Task: estimate the GGA-PBEsol result for the (100) face of ordered Ga0.6Al0.4P (Imm2) (film 3.9 angstroms in thickness).
Answer: IP 5.78 eV

Q: What does GGA-PBEsol give for the (010) surface of ScTa2Ru (Immm) (6.7 Å film)?
A: The calculated band gap is 0.00 eV.

Q: What does LDA give for a neutral Mn monovacancy in MnCu2SiS4 (Pmn2_1) (supercell of 32 atoms)?
A: The total spin moment m_s of the cell is 13 μB and the maximum local spin moment is 4.517 μB.

Task: estimate the r²SCAN result for Au3CuIn (P21/c).
Answer: cell volume per atom 17.2 Å3/atom

Task: estimate the r2SCAN0 result for Ta incorporated on the Ga sublattice (4-fold site) in monoclinic gallium(III) oxide (1 in every 16 substituted) (remark: doubtful: the cell isn't fully relaxed).
Answer: calculated widest gap in the density of states around E_F 4.460 eV, calculated HOMO-LUMO gap 0.000 eV, total spin moment m_s of the cell 0.250 μB and maximum local spin moment 0.127 μB
As measured, undoped Ga2O3 (β, C2/m) has a band gap of 4.6 eV.

Q: What does Stillinger-Weber (force field) give for Cd5STeSe3 (Pm)?
A: The isotropic shear modulus μ (Hill approximation) is 29.40 GPa, the aggregate Young's modulus Y (VRH) is 74.24 GPa, the max. Γ phonon freq. (computed cell) is 351.8 cm^-1, the ΔE_mix vs. Cm Cd5STe4 and Cm Cd5SSe4 is 7.806 meV/atom, the VRH Poisson's ratio is 0.263 and the polycrystalline longitudinal elastic wave velocity v_l is 4.026 km s⁻¹.

Q: What does BLYP give for the (110) face of Zn2ZrSc (P4/mmm) (film 11.5 angstroms in thickness)?
A: The density of states within about 0.2 eV of the Fermi energy is 0.963 states/eV per atom.

Task: estimate the rev-vdW-DF2 result for Pb incorporated on the W sublattice in tungsten monoboride (C2/c) (1 in every 14 substituted).
Answer: density of states within about 0.4 eV of the Fermi energy 0.412 states/eV per atom